{"compound": "NH3(ads) → NH2(ads) + H(ads) on Ru(0001) with 1.3 nm⁻² of preadsorbed 1,5-cyclooctadiene", "system": "1.59 nm² cell, cod: 1,5-cyclooctadiene", "method": "r2SCAN+rVV10//rev-vdW-DF2", "remark": "the same calculation in rev-vdW-DF2 missed its lab check on clean surfaces' barriers; any barrier to entering the layer is left out", "transition-state energy referenced to the vapour-phase reactant [eV]": 0.22}
{"compound": "the reaction Mo(N(CH3)2)4* → Mo(N(CH3)2)3* + N(CH3)2* on Si-terminated tetragonal MoSi2(112) precovered with 4.8 I per nm²", "system": "1.65 nm² cell", "method": "r2SCAN+rVV10//rev-vdW-DF2", "remark": "the same calculation in rev-vdW-DF2 missed its lab check on clean surfaces' barriers; the surface itself rearranges; the layer rearranges into a higher form than its reference, and a lower one may exist; any barrier to entering the layer is left out; only an estimate, as no saddle converged", "transition-state energy referenced to the vapour-phase reactant [eV]": -0.51}
{"compound": "the reaction Cu(hfac)(cod)* → Cu(cyclo[CCH2CH2CHCHCH2CH2CH])(hfac)* + H* on Al-terminated θ-CuAl2(001) precovered with 1.6 CH3CH(CH2)CH3 per nm²", "system": "1.83 nm² cell, cod: 1,5-cyclooctadiene, hfac: hexafluoroacetylacetonate", "method": "optB88-vdW//rev-vdW-DF2", "remark": "the same calculation in rev-vdW-DF2 missed its lab check on clean surfaces' barriers; the layer has a lower arrangement that the search missed; the barrier may be too high, as the path starts above the reactants' lowest state; the barrier may be too low, as DFT didn't follow the whole path", "transition-state energy referenced to the vapour-phase reactant [eV]": -2.82}
{"compound": "SiH3Cl* dissociation to SiH2Cl* + H* over I-precovered (5.9 nm⁻²), Si-terminated C54-TiSi2(111)", "system": "1.36 nm² of surface per periodic cell", "method": "rev-vdW-DF2", "remark": "this method missed its lab check on clean surfaces' barriers; the layer has a lower arrangement that the search missed; the saddle has no imaginary mode on a rigid slab; the surface itself rearranges; the layer rearranges into a higher form than its reference, and a lower one may exist; any barrier to entering the layer is left out", "transition-state energy referenced to the vapour-phase reactant [eV]": 0.20}
{"compound": "dissociation of adsorbed H2O into adsorbed OH and H on Mo(110) with 1.7 preadsorbed ethylbenzene molecules per nm²", "system": "1.75 nm² cell, PhEt: ethylbenzene", "method": "RPBE//rev-vdW-DF2", "remark": "the search may have missed a lower arrangement of the layer; any barrier to entering the layer is left out", "transition-state energy referenced to the vapour-phase reactant [eV]": 0.64}
{"compound": "bond scission in RhCl(PF3)2* to give RhCl(PF3)* and PF3* on Rh(211) with a pre-existing CH3 adlayer of density 7.9 nm⁻²", "system": "1.78 nm² of surface per periodic cell", "method": "RPBE//rev-vdW-DF2", "remark": "the layer rearranges into a higher form than its reference, and a lower one may exist; the search may have missed a lower arrangement of the layer; only an estimate, as no saddle converged", "transition-state energy referenced to the vapour-phase reactant [eV]": 2.74}
{"compound": "elimination of one N(CH3)2 ligand from surface-bound Al(N(CH3)2)2(cyclopentadienyl), leaving Al(N(CH3)2)(cyclopentadienyl)* and N(CH3)2* on the Al-terminated (100) face of NiAl", "method": "r2SCAN+rVV10//rev-vdW-DF2", "remark": "the same calculation in rev-vdW-DF2 missed its lab check", "transition-state energy referenced to the vapour-phase reactant [eV]": -3.68}
{"compound": "surface reaction SiHI3(a) → SiHI2(a) + I(a) on the Si termination of HfSi(210) (unit cell axes b < c < a)", "method": "RPBE//rev-vdW-DF2", "remark": "it probably has a faster way to split; further bonds break past the saddle; the top lies below the separated reactants or products", "transition-state energy referenced to the vapour-phase reactant [eV]": -0.99}
{"compound": "the reaction H2O2* → 2 OH* on Ir(111) precovered with 9.7 O per nm²", "system": "1.03 nm² cell", "method": "rev-vdW-DF2", "remark": "this method missed its lab check on clean surfaces' barriers; a structure isn't fully relaxed; the layer rearranges into a higher form than its reference, and a lower one may exist; the search may have missed a lower arrangement of the layer; any barrier to entering the layer is left out", "transition-state energy referenced to the vapour-phase reactant [eV]": -0.16}
{"compound": "SiH4(ads) → SiH3(ads) + H(ads) on NbSi2(10-12) (Si termination, I precoverage 5.2 nm⁻²)", "system": "1.53 nm² of surface per periodic cell", "method": "optB88-vdW//rev-vdW-DF2", "remark": "the same calculation in rev-vdW-DF2 missed its lab check on clean surfaces' barriers; the surface itself rearranges; the layer rearranges into a higher form than its reference, and a lower one may exist", "transition-state energy referenced to the vapour-phase reactant [eV]": -0.01, "transition-state destabilisation relative to the clean surface, both energies referenced to the gas (positive = less stable) [eV]": 0.62}
{"compound": "dissociation of adsorbed SiH3Cl into adsorbed SiH2Cl and H on W-covered, Si-terminated tetragonal WSi2(112) (18.5 W nm⁻²)", "system": "1.24 nm² of surface per periodic cell", "method": "r2SCAN+rVV10//rev-vdW-DF2", "remark": "the same calculation in rev-vdW-DF2 missed its lab check on clean surfaces' barriers; the surface itself rearranges; the layer rearranges into a higher form than its reference, and a lower one may exist; the layer is metastable; only an estimate, as no saddle converged; a reactant or product has no intact minimum", "transition-state energy referenced to the vapour-phase reactant [eV]": -2.88}
{"compound": "the reaction Co(tmeda)Cl2* → Co(tmeda)Cl* + Cl* on Si-terminated CoSi2(111) precovered with 5.4 CH3 per nm²", "system": "1.49 nm² cell, tmeda: tetramethylethylenediamine", "method": "r2SCAN+rVV10//rev-vdW-DF2", "remark": "the same calculation in rev-vdW-DF2 missed its lab check on clean surfaces' barriers; the surface itself rearranges; the barrier may be too low, as DFT didn't follow the whole path; any barrier to entering the layer is left out", "transition-state energy referenced to the vapour-phase reactant [eV]": -1.69}
{"compound": "reaction Ru(Me-amd)2(CO)2* → Ru(Me-amd)2(CO)* + CO* on Al-terminated RuAl(100) precovered with 22.3 Ru per nm²", "system": "1.61 nm² cell, Me-amd: N,N'-dimethylacetamidinate", "method": "rev-vdW-DF2", "remark": "this method missed its lab check on clean surfaces' barriers; the program warned about an electronic state; the search may have missed a lower arrangement of the layer", "transition-state energy referenced to the vapour-phase reactant [eV]": -6.38}
{"compound": "HF* dissociation to F* + H* on F-precovered (17.7 nm⁻²) Si-terminated Mo3Si(110)", "system": "1.35 nm² of surface per periodic cell", "method": "RPBE//rev-vdW-DF2", "remark": "the barrier may be too high, as the path starts above the reactants' lowest state; the surface itself rearranges; the layer rearranges into a higher form than its reference, and a lower one may exist", "transition-state energy referenced to the vapour-phase reactant [eV]": 2.42, "transition-state destabilisation relative to the clean surface, both energies referenced to the gas (positive = less stable) [eV]": 1.94}
{"compound": "SiH3Cl* → SiH2Cl* + H* elementary reaction on Si-terminated PtSi ((011) facet, axes b < a < c) with an F precoverage of 5.1 per nm²", "system": "1.58 nm² of surface per periodic cell", "method": "r2SCAN+rVV10//rev-vdW-DF2", "remark": "the same calculation in rev-vdW-DF2 missed its lab check on clean surfaces' barriers; any barrier to entering the layer is left out; the top lies below the separated reactants or products", "transition-state energy referenced to the vapour-phase reactant [eV]": 0.03}
{"compound": "the reaction SiH3N(CH3)2* → N(CH3)2* + SiH3* on Si-terminated TaSi2(10-12) precovered with 7.9 Br per nm²", "system": "1.53 nm² cell", "method": "optB88-vdW//rev-vdW-DF2", "remark": "the same calculation in rev-vdW-DF2 missed its lab check on clean surfaces' barriers; the layer has a lower arrangement that the search missed; the saddle has no imaginary mode on a rigid slab; the surface itself rearranges; the layer rearranges into a higher form than its reference, and a lower one may exist; may include a further rebuilding of the surface; a lower path, on which other bonds change too, may exist", "transition-state energy referenced to the vapour-phase reactant [eV]": 3.34}
{"compound": "the reaction Co(acac)2* → Co(CH3C(O)CHC(CH2)O)(acac)* + H* on Co/Si-terminated CoSi(100) precovered with 6.4 Cl per nm²", "system": "1.56 nm² cell, acac: acetylacetonate", "method": "optB88-vdW//rev-vdW-DF2", "remark": "the same calculation in rev-vdW-DF2 missed its lab check on clean surfaces' barriers; any barrier to entering the layer is left out", "transition-state energy referenced to the vapour-phase reactant [eV]": 0.03}
{"compound": "formation of SiCl2SiCl3* and Cl* from Si2Cl6* on the Ni/Si-terminated NiSi(111) slab with PF3 preadsorbed at a surface density of 2.6 nm⁻²", "system": "1.16 nm² of surface per periodic cell", "method": "RPBE//rev-vdW-DF2", "remark": "the saddle is mainly another motion than the bond's breaking", "transition-state energy referenced to the vapour-phase reactant [eV]": 1.76, "transition-state destabilisation relative to the clean surface, both energies referenced to the gas (positive = less stable) [eV]": 0.49}
{"compound": "the reaction Sc(N(CH3)2)3* → Sc(CH3NCH2)(N(CH3)2)2* + H* on Al/Sc-terminated Al3Sc(111) precovered with 3.4 CH3CH(CH2)CH3 per nm²", "system": "2.03 nm² cell", "method": "RPBE//rev-vdW-DF2", "transition-state energy referenced to the vapour-phase reactant [eV]": 4.74}
{"compound": "decomposition of Ru(CO)4* to Ru(CO)3* + CO* on Si-covered Ru/Si-terminated RuSi(110) (CsCl structure type) at 14.4 Si/nm²", "system": "0.97 nm² of surface per periodic cell", "method": "r2SCAN+rVV10//rev-vdW-DF2", "remark": "the same calculation in rev-vdW-DF2 missed its lab check on clean surfaces' barriers", "transition-state energy referenced to the vapour-phase reactant [eV]": -2.14}
{"compound": "reaction H2* → 2 H* on Al-terminated γ-TiAl(110) precovered with 7.3 I per nm²", "system": "1.37 nm² of surface per periodic cell", "method": "RPBE//rev-vdW-DF2", "remark": "the surface itself rearranges; counts from the reactant's rearranged layer; the search may have missed a lower arrangement of the layer; may include a further rebuilding of the surface; the saddle is mainly another motion than the bond's breaking", "transition-state energy referenced to the vapour-phase reactant [eV]": 1.05}
{"compound": "TiBr4(ads) → TiBr3(ads) + Br(ads) on Al3Ti(110) (Al termination, H precoverage 17.1 nm⁻²)", "system": "1.4 nm² of surface per periodic cell", "method": "RPBE//rev-vdW-DF2", "remark": "the layer rearranges into a higher form than its reference, and a lower one may exist; the search may have missed a lower arrangement of the layer; any barrier to entering the layer is left out", "transition-state energy referenced to the vapour-phase reactant [eV]": 0.49}
{"compound": "Ni(CH2CHCH2)2(ads) → Ni(CH2CHCH2)(CH2CCH2)(ads) + H(ads) on NiSi2(111) (Si termination, Cl precoverage 7.8 nm⁻²)", "system": "1.15 nm² of surface per periodic cell", "method": "rev-vdW-DF2", "remark": "this method missed its lab check on clean surfaces' barriers; the surface itself rearranges; the layer rearranges into a higher form than its reference, and a lower one may exist", "transition-state energy referenced to the vapour-phase reactant [eV]": 1.90}